DFT results

1. C15 PrMg2 (110)/SiO2 (100) [I-42d] interface: r2SCAN+rVV10 shortest distance across 1.98 Å
2. orthorhombic BaAg2 (011)/orthorhombic K2PtS2 (011) interface: r2SCAN+rVV10 shortest distance across 3.10 Å, interface dipole 0.52 eV
3. monoclinic Ni5Ge3 (001)/cubic BP (111)B interface: r2SCAN+rVV10 shortest distance across 1.94 Å, interface dipole -0.56 eV
4. P-3m1 Ta2C(0001) on I-42d ZnSnP2(101): r2SCAN+rVV10 shortest distance across 2.47 Å, interface dipole 0.18 eV